Simulation summary

monoclinic Ra$_3$Y$_2$Cu$_2$PtO$_{10}$ (space group C2/m)
functional: DFT-r2SCAN
sizes of spin moments (with spin-orbit coupling, Cu): 0.61 μB

trigonal Cs$_3$Hg$_2$NiF$_9$ (space group P$\bar{3}$m1)
functional: r2SCAN+U
sizes of spin moments (with spin-orbit coupling, Ni): 1.74 μB

monoclinic LiCa$_2$CeTe$_4$ (space group P2/m)
functional: r2SCAN+rVV10
sizes of spin moments (with spin-orbit coupling, Ce): 1.00 μB

trigonal BiFeIO$_6$ (space group P$\bar{3}$1c)
functional: DFT-r2SCAN
sizes of spin moments (with spin-orbit coupling, Fe): 3.78 μB

GdHAt2 (space group P63/mmc)
functional: r2SCAN+rVV10
sizes of spin moments (with spin-orbit coupling, Gd): 6.88 μB

rhombohedral Ni$_2$Fe$_3$W(PO$_4$)$_6$ (space group R3)
functional: r2SCAN+U
sizes of spin moments (with spin-orbit coupling, Ni): 1.76 μB
sizes of spin moments (with spin-orbit coupling, Fe): 4.01 μB
sizes of spin moments (with spin-orbit coupling, W): 0.42 μB

TaV4Sb4 (space group I4/m)
functional: DFT-r2SCAN
sizes of spin moments (with spin-orbit coupling, V): 1.46 μB

Na3Pa2ZrTe6 (space group C2/m)
functional: r2SCAN+rVV10
sizes of spin moments (with spin-orbit coupling, Pa): 1.27 μB
sizes of spin moments (with spin-orbit coupling, Zr): 0.85 μB

monoclinic TlBaSrYCu$_2$O$_7$ (space group Pm)
functional: r2SCAN+U
sizes of spin moments (with spin-orbit coupling, Cu): 0.58 μB

NaHgUBr6 (space group P-31c)
functional: r2SCAN+rVV10
sizes of spin moments (with spin-orbit coupling, U): 1.32 μB

HfZrAg4 (space group P4/mmm)
functional: DFT-r2SCAN
sizes of spin moments (with spin-orbit coupling, Hf): 0.26 μB
sizes of spin moments (with spin-orbit coupling, Zr): 0.36 μB
net spin moment (with spin-orbit coupling): 0.10 μB per formula unit

monoclinic Rb$_3$PbF$_6$ (space group P2$_1$/c)
functional: DFT-r2SCAN
sizes of spin moments (with spin-orbit coupling, Pb): 0.18 μB

rhombohedral Y$_6$NpO$_{12}$ (space group R$\bar{3}$)
functional: DFT-r2SCAN
sizes of spin moments (with spin-orbit coupling, Np): 0.94 μB
net spin moment (with spin-orbit coupling): 0.94 μB per formula unit

Li₂Tl₂US₄ (space group C2/m)
functional: DFT-r2SCAN
sizes of spin moments (with spin-orbit coupling, U): 1.74 μB
net spin moment (with spin-orbit coupling): 1.86 μB per formula unit

orthorhombic Ni$_2$PdPt (space group Cmmm)
functional: DFT-r2SCAN
sizes of spin moments (with spin-orbit coupling, Ni): 0.96 μB
sizes of spin moments (with spin-orbit coupling, Pd): 0.35 μB
sizes of spin moments (with spin-orbit coupling, Pt): 0.35 μB
net spin moment (with spin-orbit coupling): 2.44 μB per formula unit

orthorhombic NaNiNpS$_3$ (space group Cmcm)
functional: DFT-r2SCAN
sizes of spin moments (with spin-orbit coupling, Ni): 0.96 μB
sizes of spin moments (with spin-orbit coupling, Np): 2.96 μB
net spin moment (with spin-orbit coupling): 1.88 μB per formula unit